DFT results

CAM-B3LYP gives a Co_Si center in cubic dimagnesium silicate (Mg2SiO4) (Fd-3m, No. 227) (1-in-8 replacement) a calculated E_gap (HOMO-LUMO) of 6.217 eV, a net μ_spin per cell of 5 Bohr magnetons and a highest spin magnetic moment among all atomic sites of 3.279 Bohr magnetons.
DD-PBE0 gives a Bi_Mo^{0} center (5-fold site) in triclinic CuBiMo2O8 (P1, No. 1) (36-atom supercell) (remark: doubtful) a calculated maximum gap around the Fermi energy of 1.495 eV.
HSE06 predicts that AlSiO3 (P-31m) has a harmonic average of the effective mass of holes over crystal directions of 0.866 m0.
LDA gives a sheet of germanium monotelluride (GeTe) (remark: doubtful) a valence band maximum below the vacuum level of 5.6 eV.